compound & system & method & isotropic ¹⁴N hyperfine coupling a [MHz] & axial ¹⁴N hyperfine coupling b (A∥ = a + 2b) [MHz] & quadrupole coupling eQVzz/h of ¹⁴N [MHz] & field-gradient asymmetry η & net spin on the atom (in its Voronoi cell) [electrons] & net s spin on the atom (in its PAW sphere) [electrons] \\
\hline
β-Si3N4 & silicon-site magnesium, charge 0, spin 1, about Cs symmetry, nucleus: N with 3 Si at 1.74 to 1.77 Å, 2.84 Å from the atom with the most spin, mean of 2 alike & hybrid DFT (HSE06) & 3.12 & 2.52 & -1.48 & 0.03 & 0.087 & 0.003 \\